Ag3Zn4Al2 in C2/m, monoclinic was studied in r2SCAN, where its CIELAB lightness equals 91, its a* coordinate in CIELAB color space equals -1, its CIELAB b* (+ yellow, − blue) equals 4 and its chroma C* equals 4.

Ca3Ag3Zn8 in Immm, orthorhombic was studied in r2SCAN, where its CIELAB lightness equals 89, its a* coordinate in CIELAB color space equals -1, its CIELAB b* (+ yellow, − blue) equals 5 and its chroma C* equals 5.

CaPtAu in Imma was studied in r2SCAN, where its CIELAB lightness equals 81, its a* coordinate in CIELAB color space equals 4, its CIELAB b* (+ yellow, − blue) equals 3 and its chroma C* equals 5.

Ag4Au in C2/m was studied in r2SCAN, where its CIELAB lightness equals 97, its a* coordinate in CIELAB color space equals -5, its CIELAB b* (+ yellow, − blue) equals 13 and its chroma C* equals 14.

Ca8RhIn2 in C2/m, monoclinic was studied in r2SCAN, where its CIELAB lightness equals 79, its a* coordinate in CIELAB color space equals 0.00, its CIELAB b* (+ yellow, − blue) equals 4 and its chroma C* equals 4.

Within r2SCAN, Ca2Au5Zn5 in Pmmm, orthorhombic is found to have a CIELAB lightness of 88, an a* coordinate in CIELAB color space of 0.00, a CIELAB b* (+ yellow, − blue) of 9 and a chroma C* of 9.

SnSb2Te4 in Cmcm, orthorhombic was studied in r2SCAN+rVV10, where its CIELAB lightness equals 86, its a* coordinate in CIELAB color space equals 0.00, its CIELAB b* (+ yellow, − blue) equals 0.00 and its chroma C* equals 0.00.

SrCaMgZn in F-43m, cubic was studied in r2SCAN, where its CIELAB lightness equals 82, its a* coordinate in CIELAB color space equals -4, its CIELAB b* (+ yellow, − blue) equals 2 and its chroma C* equals 4.

Within r2SCAN, Y2Fe3Ni in R-3m, rhombohedral is found to have a CIELAB lightness of 79, an a* coordinate in CIELAB color space of 1, a CIELAB b* (+ yellow, − blue) of 3 and a chroma C* of 4.

MnFeZn6 in P4/mmm, tetragonal was studied in r2SCAN, where its CIELAB lightness equals 76, its a* coordinate in CIELAB color space equals 1, its CIELAB b* (+ yellow, − blue) equals 1 and its chroma C* equals 2.

LaRuGe in P4/nmm, tetragonal was studied in r2SCAN, where its CIELAB lightness equals 74, its a* coordinate in CIELAB color space equals 2, its CIELAB b* (+ yellow, − blue) equals 4 and its chroma C* equals 5.

Nb4MoIr5 in P4/mmm, tetragonal was studied in r2SCAN, where its CIELAB lightness equals 81, its a* coordinate in CIELAB color space equals -3, its CIELAB b* (+ yellow, − blue) equals -2 and its chroma C* equals 4.

Ag6AlF8 in P-3m1 was studied in r2SCAN, where its CIELAB lightness equals 30, its a* coordinate in CIELAB color space equals -5, its CIELAB b* (+ yellow, − blue) equals -13 and its chroma C* equals 13.

MgMnZn4 in F-43m was studied in r2SCAN, where its CIELAB lightness equals 84, its a* coordinate in CIELAB color space equals 0.00, its CIELAB b* (+ yellow, − blue) equals 1 and its chroma C* equals 1.

Within r2SCAN, Sr5In4Al in P4/mmm, tetragonal is found to have a CIELAB lightness of 80, an a* coordinate in CIELAB color space of 4, a CIELAB b* (+ yellow, − blue) of -6 and a chroma C* of 7.

Within r2SCAN, rock-salt ZnSe is found to have a CIELAB lightness of 65, an a* coordinate in CIELAB color space of -3, a CIELAB b* (+ yellow, − blue) of -5 and a chroma C* of 6.